DFT results

Formula & Symmetry & Case & Theory & Workfunction [eV] \\
\hline
CaMg$_2$Cu$_4$ & - & (100) slab, ~8 Å thick, indexed on the ordered crystal's axes & DFT-r2SCAN & 3.91 \\
V$_5$Sn(100) slab & #65 & d$_{slab}$ = 4.3 Å & v2-sregTM & 4.75 \\